We ran hybrid DFT (HSE06) on hexagonal Gd2O2S (11-20) (3.8 Å film) and found that its ionization energy is 5.47 eV. We ran DFT (r2SCAN) on Nb3W2Mo2 (space group R-3m) and found that its density of states within about 0.2 eV of the Fermi level is 0.520 states/eV per atom. We ran DFT (r2SCAN) on a beryllium substitutional on germanium (BeGe) in L12 Ni3Ge (space group Pm-3m, No. 221) (1 in 8) and found that its substitution energy is 0.48 eV. We ran BEEF-vdW on Ir2NiO6 (space group P42/mnm) and found that its net magnetic moment is 0.16 μB/atom. When a neutral vacancy on the sulfur sublattice (VS) (site 1 of 3) in a sheet of Pt2S3Se (36-atom cell) is calculated with optPBE-vdW (remark: doubtful), the ionization energy is 5.78 eV. We ran DFT (r2SCAN) on ZrMnPt2 (space group I4/mmm) and found that its net magnetic moment is 1.04 μB/atom. When Ti6C5O (space group C2/m) is calculated with hybrid DFT (HSE06) (remark: doubtful: it includes the strain energy of another functional's geometry), the formation energy is -1.36 eV/atom. We ran DFT (r2SCAN) on Bi substituting for Hf (site 3 of 5) in Hf5ZrV2N8 (space group P4mm) (10% Bi) and found that its density of states within about 0.4 eV of the Fermi level is 0.347 states/eV per atom, its spin polarisation near the Fermi level is 29.41 %, its net spin moment of the cell is 7.058 μB and its largest spin moment on one atom is 1.753 μB. When neutral antisite copper on the silicon sublattice (CuSi) in cubic BaCuSi (space group P2_13, No. 198) (24-atom cell, from the pure elements) is calculated with DFT (PBEsol), the formation energy is 0.97 eV. We ran hybrid DFT (HSE06) on tetragonal MoGeO4 (110) (space group I4_1md, No. 109) (4.5 Å film) (remark: doubtful: this k-mesh is coarse for a metal) and found that its ionization energy is 7.54 eV. When Bi2Sb4STe8 (space group Cm) is calculated with DFT-LDA (remark: doubtful: the gap is so narrow that the bands may be crossed or inverted), the computed band gap is 0.07 eV. We ran hybrid DFT (HSE06) on a silver substitutional on magnesium (AgMg) (next to 3 In, 3 Ir, 4 Mg and 1 Ni) in hexagonal Mg4IrNiIn2 (space group P-6m2, No. 187) (1 in 16) and found that its density of states within about 0.4 eV of the Fermi level is 0.373 states/eV per atom.